{"formula": "Al5InSbAs4P", "sg": "#8", "xc": "PBEsol", "mean distance from In to its 4 nearest neighbours [Å]": 2.628, "mean distance from Al to its 4 nearest neighbours [Å]": 2.482}
{"formula": "InAl2N3", "sg": "Pm", "xc": "PBE", "mean distance from In to its 4 nearest neighbours [Å]": 2.141}
{"formula": "ordered Al0.4In0.2Ga0.4Sb", "sg": "#5", "xc": "PBEsol", "mean distance from In to its 4 nearest neighbours [Å]": 2.809, "mean distance from Al to its 4 nearest neighbours [Å]": 2.672}